Computed values

Crystal, Symmetry, Theory, Result
calcium iron nickel carbide (Ca4FeNi2C5), #12, r²SCAN, energy separation to the next valence band of the same spin 0.29 eV
LiFe(SO4)2, #4, r2SCAN+U, energy separation to the next valence band of the same spin 0.01 eV
NaLiFe2Si4O12, #5, r2SCAN+U, energy separation to the next valence band of the same spin 0.02 eV
radium manganese fluoride (Ra2MnF6), #164, r2SCAN+U, energy separation to the next valence band of the same spin 0.00 eV
Yb2(SeO4)3, #14, r²SCAN, energy separation to the next valence band of the same spin 0.00 eV; energy separation between the spin-up and spin-down valence-band maxima 0.37 eV
strontium aluminum titanium sulfide (Sr2AlTiS5), #36, r²SCAN, energy separation to the next valence band of the same spin 1.72 eV
mercury vanadium fluoride (Hg2VF8), #12, r2SCAN+U, energy separation to the next valence band of the same spin 0.95 eV
KCrVCl6, P-31c, r2SCAN+U+rVV10, energy separation to the next valence band of the same spin 0.00 eV; energy separation between the spin-up and spin-down valence-band maxima 2.30 eV
Ni6O7, P-1, r2SCAN+U, energy separation to the next valence band of the same spin 0.14 eV
cesium molybdenum chloride (Cs3Mo2Cl9), #194, r2SCAN+U+rVV10, energy separation to the next valence band of the same spin 0.00 eV
BaAmO3, C2/c, r²SCAN, energy separation to the next valence band of the same spin 0.00 eV
CaPdIrO6, P-31c, r²SCAN, energy separation to the next valence band of the same spin 0.12 eV
2H delafossite cuprous chromite, -, r2SCAN+U, energy separation to the next valence band of the same spin 0.00 eV
cesium sodium manganese oxide (CsNa2MnO4), #121, r2SCAN+U, energy separation to the next valence band of the same spin 0.30 eV
PbFe2(SeO3)4, #1, r2SCAN+U, energy separation to the next valence band of the same spin 0.26 eV
vanadium oxide (V25O32), #1, r2SCAN+U, energy separation to the next valence band of the same spin 0.04 eV
NaGdTeS, R3m, r2SCAN+rVV10, energy separation to the next valence band of the same spin 0.00 eV
potassium manganese tin bromide (K2MnSnBr6), #148, r2SCAN+U+rVV10, energy separation to the next valence band of the same spin 0.24 eV
Y4MnOS6, #186, r²SCAN, energy separation to the next valence band of the same spin 0.00 eV
Tl2AgCrCl6, C2/m, r2SCAN+U+rVV10, energy separation to the next valence band of the same spin 0.00 eV
V4O7F5, #1, r2SCAN+U, energy separation to the next valence band of the same spin 0.91 eV
strontium cobalt niobium oxide (Sr3CoNbO7), #1, r2SCAN+U, energy separation to the next valence band of the same spin 0.00 eV
lithium nickel titanium oxide (Li2NiTiO4), #10, r2SCAN+U, energy separation to the next valence band of the same spin 0.15 eV
MnFeTi(PO4)3, #161, r2SCAN+U, energy separation to the next valence band of the same spin 0.00 eV